## Ag2O4PtZn (P2/m), spin-unpolarized
r2SCAN results
calculated least direct gap: 1.03 eV

## Cs2HgS2 (Cmmm)
HSE06 results
calculated least direct gap: 3.05 eV
calculated band gap with spin-orbit coupling: 2.93 eV

## Cu3NbO4 (C2/c)
r2SCAN results
calculated least direct gap: 0.30 eV

## Cu4O4Ta (P2_1/c)
r2SCAN results
calculated least direct gap: 0.48 eV

## AlH5Mg (P2_1/c)
HSE06 results
calculated least direct gap: 3.87 eV

## O6Pd2Ti (Cmmm)
r2SCANh results
calculated least direct gap: 0.51 eV
calculated band gap with spin-orbit coupling: 0.54 eV
density: 6.32 g/cm³
energy above competing phases: 48 meV/atom

## BiCuO6V (P-1)
r2SCAN+rVV10 results
calculated least direct gap: 0.36 eV

## BeHgSe2 (I-42d)
HSE06 results
calculated least direct gap: 1.90 eV

## F7LaV (P2_1/c)
r2SCAN+U+rVV10 results
calculated least direct gap: 1.45 eV

## C25F10K2NNiP (P1)
HSE06 results
calculated least direct gap: 0.32 eV

## Ca3MgSe4 (Pm-3m)
r2SCANh results
calculated least direct gap: 2.35 eV
calculated band gap with spin-orbit coupling: 2.21 eV
density: 3.84 g/cm³

## Er2MoO5 (P4_2/m)
HSE06 results
remark: 4f levels left out
calculated least direct gap: 1.53 eV

## F4FeLi2 (I4/mmm)
r2SCAN+U results
calculated least direct gap: 2.69 eV

## HfO4Pd (Pca2_1)
r2SCAN results
calculated least direct gap: 1.22 eV

## BCoO6W (C2)
r2SCAN+U results
calculated least direct gap: 1.94 eV

## In4Os3TcO14 (R-3m)
r2SCAN results
calculated least direct gap: 0.33 eV
calculated band gap with spin-orbit coupling: 0.18 eV

## ordered AlAs0.8P0.2 (I-4m2)
r2SCAN+rVV10 results
calculated least direct gap: 1.88 eV

## O3TiY (R-3)
r2SCAN+U results
calculated least direct gap: 1.67 eV
lab value: O3TiY (perovskite, Pnma): band gap = 1.0 eV (Mott insulator)

## Sr2LaScO5 (C2)
r2SCAN results
calculated least direct gap: 3.97 eV

## Mg2O6RuTl (R3)
HSE06 results
calculated least direct gap: 2.58 eV
density: 6.71 g/cm³

## CsS2Sc (C2/c)
HSE06 results
calculated least direct gap: 3.79 eV
density: 2.69 g/cm³
energy above competing phases: 86 meV/atom

## AsLiSr (Pnma)
HSE06 results
calculated least direct gap: 1.69 eV

## FeS (P4_2/mnm)
HSE06 results
calculated least direct gap: 1.28 eV
lab value: FeS (P-62c): band gap = 0.1 eV (p-type)

## Er2Mn2O7 (Fd-3m)
r2SCAN+U results
remark: 4f levels left out
calculated least direct gap: 1.84 eV